Calculated properties

When Sb₂AsP (Cm) is calculated with r2SCAN+rVV10, the occupation n_5s per Sb atom is 1.8, the mean energy of the filled antimony 5s states measured from the valence band edge is -9.11 eV, the occupation n_5p per Sb atom is 2.9, the mean energy of the filled antimony 5p states measured from the valence band edge is -3.69 eV, the occupation n_4s per As atom is 1.8 and the mean energy of the filled arsenic 4s states measured from the valence band edge is -10.83 eV.
We ran r2SCAN+rVV10 on ordered Cs₀.₅Na₀.₅BaI₃ (R3) and found that its hull distance is 105 meV/atom, its crystal binding energy relative to isolated atoms is 3.33 eV per atom, its volumetric mass density is 3.90 g/cm3 and its DFT+SOC formation energy is -1.806 eV per atom.
We ran r2SCAN+rVV10 on Al₂P₄S₁₃ (P1̄) and found that its average electron effective mass is 3.70 m₀.
We ran r2SCAN on copper tin fluoride (Cu₂SnF₈) (C2/m) and found that its elastic constant C46 is 3.5 GPa.
We ran r2SCAN on Ir₂EuLaB₂N₂ (P4mm) and found that its electric field gradient (EFG) V_zz at lanthanum nuclei is -8.65 ×10²¹ V/m², its EFG asymmetry (La) is 0.00, its magnitude of C_Q(La) is 43.1 MHz and its highest La NQR frequency is 9.24 MHz.
When intermetallic La₂YIn₃ (P4/mmm) is calculated with r2SCAN, the occupation n_5d per La atom is 2.2, the centre of gravity of the occupied La 5d states with respect to the Fermi energy is -1.77 eV, the occupation n_4f per La atom is 0.1, the centre of gravity of the occupied La 4f states with respect to the Fermi energy is -1.06 eV, the occupation n_4d per Y atom is 2.1 and the centre of gravity of the occupied Y 4d states with respect to the Fermi energy is -2.02 eV.
When Hg₃AsS₄Cl (P6₃mc) is calculated with r2SCAN, the magnitude of C_Q(Cl) is 1.39 MHz and the highest Cl NQR frequency is 0.697 MHz.
We ran r2SCAN+rVV10 on barium gold selenide (Ba₄AuSe₃) (Pmmm) and found that its occupation n_5p per Ba atom is 6.0, its centre of gravity of the occupied Ba 5p states with respect to the Fermi energy is -14.42 eV, its occupation n_5d per Au atom is 9.9, its centre of gravity of the occupied Au 5d states with respect to the Fermi energy is -5.02 eV, its occupation n_4p per Se atom is 5.4 and its centre of gravity of the occupied Se 4p states with respect to the Fermi energy is -3.32 eV.
When CoOs(NH3)6(SCN)6 (P-1) is calculated with r2SCAN+rVV10, the VBM offset between the two spin channels is 0.18 eV and the spin splitting between the conduction band edges is 1.68 eV.
When NiRh2S4 (Imma) is calculated with r2SCAN, the electronic density of states at the Fermi level N(E_F) is 0.47 per eV per atom.
When Ca4MgZn5 (P4/mmm) is calculated with r2SCAN, the elastic constant C11 is 55.7 GPa, the elastic constant C12 is 30.4 GPa, the elastic constant C13 is 28.4 GPa, the elastic constant C33 is 66.5 GPa, the elastic constant C44 is 33.9 GPa and the elastic constant C66 is 32.2 GPa.
We ran r2SCAN on calcium rhodium silicide (CaRh₃Si₂) (P6/mmm) and found that its average Bader volume of Ca is 13.3 Å3, its average Bader volume of Rh is 19.8 Å3 and its average Bader volume of Si is 11.9 Å3.